{"compound": "BiAuCa2(110) slab", "space_group": "Fm-3m", "system": "d_slab = 10.6 Å", "method": "vdW-DF2", "electron affinity χ [eV]": 3.61}
{"compound": "GaHg2CsTe4(001) slab", "space_group": "I222", "system": "d_slab = 4.7 Å", "method": "PBEsol", "electron affinity χ [eV]": 3.22}
{"compound": "PtSn2ZrSe8", "space_group": "C2", "system": "two-dimensional crystal, 1 ML", "method": "r2SCAN", "electron affinity χ [eV]": 5.09}
{"compound": "Sn2Pb3Se4Te(11-20) slab", "space_group": "R3m", "system": "d_slab = 8.6 Å", "method": "r2SCAN", "electron affinity χ [eV]": 3.52}
{"compound": "RbBS2", "system": "thin (11-20)-oriented layer, approx. thickness 8 Å, K instead of the outermost Rb", "method": "PBEsol", "electron affinity χ [eV]": 1.44}
{"compound": "Cs2HOCl", "system": "thin (010)-oriented layer, thickness ≈ 9 Å, indices referred to the ordered cell, K substituted for the outermost Cs", "method": "LDA", "electron affinity χ [eV]": 1.86}
{"compound": "PdPtAs4", "space_group": "P21/c", "system": "(001) surface, 6.0 Å film", "method": "r2SCAN", "electron affinity χ [eV]": 4.84}
{"compound": "CaF2(311) slab", "space_group": "Fm-3m", "system": "d_slab = 11.5 Å", "method": "r2SCAN", "electron affinity χ [eV]": 1.08}
{"compound": "HgGaTeI", "system": "sheet", "method": "BLYP", "remark": "doubtful", "electron affinity χ [eV]": 4.32}
{"compound": "Bi2Se2Te", "space_group": "R3m", "system": "two-dimensional crystal, 2-layer", "method": "HISS", "remark": "doubtful", "electron affinity χ [eV]": 4.43}
{"compound": "Cs2PtH4", "space_group": "P42/mnm", "system": "(100) surface, 12.2 Å film", "method": "vdW-DF3-opt1", "electron affinity χ [eV]": 1.55}
{"compound": "ordered Hf0.5Ti0.5S2", "space_group": "C2/m", "system": "two-dimensional crystal, 2-layer", "method": "LDA", "electron affinity χ [eV]": 5.91}
{"compound": "KRbSe5(010) slab", "space_group": "Cm", "system": "d_slab = 12.6 Å", "method": "PBEsol", "electron affinity χ [eV]": 3.71}
{"compound": "GaIn4P4As(100) slab", "space_group": "I-4m2", "system": "d_slab = 6.2 Å", "method": "HISS+SOC", "electron affinity χ [eV]": 4.59}
{"compound": "Al4GaAsSb4(11-20) slab", "space_group": "R3m", "system": "d_slab = 8.6 Å", "method": "PBEsol", "electron affinity χ [eV]": 4.21}
{"compound": "ZnLiCl3", "system": "two-dimensional crystal", "method": "r2SCAN", "electron affinity χ [eV]": 2.78}